We ran HISS on N on O's site in amorphous InGaZnO4 (at an O site originally bonded to Ga at 1.89 Å, Ga at 1.89 Å, In at 2.20 Å, Fermi level at the conduction band minimum, against ½N2 and ½O2) (remark: a learned potential made the glass; not checked against measurements, and a related check on crystals missed; one site in one model) and found that its ΔEf (charge +1) is 5.86 eV and its ΔEf (charge -1) is 3.57 eV.

We ran optB88-vdW//rev-vdW-DF2 on SiClF3 on the Co/Si-terminated (100) surface of CoSi (remark: the same calculation in rev-vdW-DF2 missed its lab check) and found that its chemisorption or physisorption energy (negative if bound) is -0.48 eV and its formation energy ΔEf with respect to gaseous HF, SiH4, HCl and H2 is -5.30 eV.

We ran ωB97M-V//r2SCAN+rVV10 on MeSO3H adsorbed on amorphous HfO2 with 6.7 OH per nm² (coverage 0.84 per nm², intact) (remark: not checked against measurements; one small patch, and a learned potential made the glass; at best metastable, as a reacted form is lower in r2SCAN+rVV10) and found that its E_slab+ads − E_slab − E_ads,free is -1.17 eV.

When [Sc(HO2)3(H2O)3] in aqueous solution (dodecahedral, singlet, ligand bound by 3 O and 2 OH, protonated at O and coordinated O ×2; ligand, in any protonation state: peroxide) is calculated with B3LYP-D4/C-PCM with 12 explicit outer waters, the average distance from scandium to the oxygen donor atoms of the ligand is 2.100 Å, the mean bond length from Sc to the ligand's OH is 2.263 Å, the mean Sc–O(H2O) bond length is 2.281 Å, the number of solute–outer water hydrogen bonds with the solute as donor is 8 and the H-bond count with outer waters (solute as acceptor) is 6.

When Si-site Ni in 3C-SiC in F-43m, No. 216 (net charge +2 e) is calculated with DFT-PBEsol (remark: from a small supercell, whose images affect the defect strongly), the distance between Ni and its 4 nearest C neighbours is 1.90 Å and the harmonic nickel–carbon stretch constant for the 4 closest carbon atoms is 7.0 eV/Å².

We ran transition-state theory on optB88-vdW//r2SCAN+rVV10 on the reaction [C5H7O2]* + MoCl5 → Cl* + [C5H7O2]MoCl4* at a full inhibitor layer of acetylacetone (enol) (bound by Hacac → C5H7O2* + ½ H2; 3.3 per nm²) on clean Mo(110) surface (lateral cell area 1.54 nm², under 10 Pa of gas) (remark: not checked against measurements; each molecule is taken to wait as the bound ion; from a constrained structure, not a true saddle; with estimated vibrations) and found that its decadic logarithm of the reverse reaction rate constant, k in s⁻¹, at 400 °C is 4.9.

We ran r2SCAN+rVV10 on the etch step (*Si)2GeF2 + HF(g) → (*Si)GeF3 + *SiH (HF breaking the Ge-Si back bond; once the site has reacted with 1 HF) on Si0.5Ge0.5(100)-(2×1), with one H on each dimer atom (at a site where one Ge atom starts bonded to F at 1.74, F at 1.76, Si at 2.39, Si at 2.39 Å, 1.22 nm² cell) (remark: one random arrangement of the alloy) and found that its new Ge–F bond length in the product is 1.72 Å and its new Si–H bond length in the product is 1.49 Å.

When an O atom (bonded to 2 In and 1 Ga at 1.86 to 2.16 Å) in In-Ga-Zn oxide (amorphous, 2:1:1 metal atomic ratio) (no defects, quench #1) is calculated with DFT-r2SCAN (remark: such values missed their lab check; a learned potential made the glass), the nuclear quadrupole coupling constant C_Q of ¹⁷O is 5.07 MHz and the quadrupolar asymmetry parameter ηQ is 0.26.

When H2 adsorbed on a full inhibitor layer of acetic acid (bound by AcOH + OH* → C2H3O2* + H2O; 4.1 per nm²) on amorphous TiO2 with 4.1 OH/nm² (cell footprint 1.46 nm²) is calculated with ωB97M-V//r2SCAN+rVV10 (remark: r2SCAN+rVV10 missed its lab check on layers' densities and losses; one patch of a glass that a learned potential made), the molecular adsorption energy, E(surface + molecule) − E(surface) − E(molecule) is -0.09 eV.

When Ba-doped polar orthorhombic ZrO2 (Pca2₁) with Ba on 9.38% of cation sites and charge-compensating vacancies on 4.69% of O sites (at zero stress, single quasirandom Zr29Ba3O61 supercell without domain walls, tensor axes: 1 long axis, 3 along P (P = 0 in fluorite)) is calculated with DFT-r2SCAN (remark: not checked against measurements; the polar phase is strongly distorted), the stiffness matrix element C11 is 261 GPa, the stiffness matrix element C22 is 303 GPa, the stiffness matrix element C33 is 321 GPa, the stiffness matrix element C23 is 109 GPa, the stiffness matrix element C13 is 92 GPa and the stiffness matrix element C12 is 104 GPa.

When Ru in P6_3/mmc, No. 194 (under uniaxial tension along [10-10], all other stress components relaxed) is calculated with DFT-r2SCAN, the frequency of the softest non-translational phonon mode in a small supercell under 12.5% tensile strain (negative values denote imaginary modes) is 0.80 THz.

When P21/m AuAl(010) with one adsorbed F atom per cell (160 Å² surface cell, cell with β = 92°) is calculated with LAK + Boltzmann transport (remark: the same calculation in r2SCAN missed its lab check on pure metals; a wider cell would probably scatter more), the 1 - p (0 for a specular surface) is 0.295, the direction-averaged (ρ − ρ_bulk)·d per surface of a thick film is 6.02 μΩ cm nm, the thickness-normalised excess resistivity Δρ·d for one surface of a thick film, current in the [100] direction is 8.41 μΩ cm nm, the added resistivity times thickness per surface of a thick film (current perpendicular to [100]) is 3.65 μΩ cm nm, the diffuse scattering cross section per defect is 9.8 Å² and the rise in ρd above the clean-surface value, normalised to one defect per nm² is 2.00 μΩ cm nm.

When the etch step (*Ge)2(*SiH)SiH + F2(g) → (*Ge)(*SiH)SiHF + *GeF (F2 breaking the Si-Ge back bond; Ge in place of two of the site's Si neighbours) on (2×1) Si(100) with H on every dimer atom, one each (simulation cell with a 1.18 nm² cross-section parallel to the surface) is calculated with ωB97M-V//r2SCAN+rVV10 (remark: not checked against measurements), the energy of reaction, separated reactants to product is -6.33 eV.

When the short-circuited W(110)/Pca2_1-Hf0.5Zr0.5O2(001)/W(110) heterostructure (8 cation planes thick, ordered alloy, bcc W strained to fit the film, abrupt single-domain model, polarization counted from cubic fluorite, with 1 O removed for each outermost cation at its top interface, polarized toward the top interface, at the interface that the polarization points toward) is calculated with r2SCAN+rVV10 (remark: not checked against measurements; the film reconstructed here), the Zr(film)–W(electrode) contacts per unit interface area is 17.7 per nm², the d_min(Zr_film–W_electrode) is 2.70 Å, the average Zr–W contact length (Zr in the film, W in the electrode) is 3.28 Å, the Hf(film)–W(electrode) contacts per unit interface area is 17.7 per nm², the d_min(Hf_film–W_electrode) is 2.72 Å and the average Hf–W contact length (Hf in the film, W in the electrode) is 3.30 Å.

We ran ωB97M-V//ωB97X-D3(BJ) on gaseous Cu(acac)(CNMe) (name: (acetylacetonato)(methyl isocyanide)copper) and found that its cation energy change on optimisation from the neutral molecule's geometry is -0.53 eV.

When tetragonal (P42/nmc) Hf0.5Zr0.5O2 doped with 6.25 at.% Ti (cation basis) (coherent with the (111) plane of the polar phase at -3% biaxial strain, in its own most stable orientation, one SQS supercell (Hf15Zr15Ti2O64)) is calculated with DFT-PBEsol (remark: not checked against measurements; the tetragonal cell is distorted, and is tetragonal only on average), the pseudocubic short-axis length is 5.094 Å, the intermediate axis length of the pseudocubic unit cell is 5.100 Å and the long-axis lattice parameter of the pseudocubic cell is 5.246 Å.